When rhombohedral ordered YTe0.5Se0.5 in R3m is calculated with r2SCAN meta-GGA, the density is 6.00 g/cm³, the decomposition energy ΔE_d (compound minus competing phases) is 15 meV per atom, the cohesive energy is 5.07 eV per atom and the N(E_F) is 0.10 per eV per atom.